Simulation summary

We ran SevenNet-l3i5 (machine-learned potential) on YBiF6 (Fm-3m) and found that its B0 is 62 GPa.

When Al2InP2N (Imm2) is calculated with DFT-PBEsol, the B0 is 100 GPa.